At the CCSD(T)//ωB97X-D3(BJ) level, dissociative ionization of gas-phase HfH4 by electron impact to give HfH3⁺ + H + 2e⁻ (remark: not checked against measurements) shows a thermodynamic energy threshold E_thr at 0 K of 10.69 eV.